Computed values

Crystal; Symmetry; System; Functional; Remark; Isotropic ¹⁷⁷Hf hyperfine coupling a [MHz]; Axial ¹⁷⁷Hf hyperfine coupling b (A∥ = a + 2b) [MHz]
monoclinic hafnium oxide; #14; C(O)–C(O) complex, charge +1, spin 1/2, on the O site with 3 Hf at a mean 2.08 Å and the O site with 3 Hf at a mean 2.08 Å, about C1 symmetry, nucleus: Hf with 5 O at 2.08 to 2.18 Å and 2 C at 2.22 to 2.29 Å, 2.29 Å from the atom with the most spin; DD-PBE0 on HSE06 geometries; "hardly checked against measurements for such a metal; the orbital term is left out, and may be large; the isotropic part lacks core polarization"; -24.1; 15.9